Simulation summary

Within DFT (r2SCAN), interstitial H near the interface of amorphous Al2O3 on ZnO(11-20) (1.8 Å inside a-Al2O3 from interface 1, coordinated by 1 O (q = +1) or 1 Al (q = -1)) (remark: one site in one model; a metastable level in HSE06; the same calculation in HSE06 missed its lab check) is found to have a thermodynamic charge transition level ε(0/-1) referenced to the ZnO valence band maximum of 0.83 eV.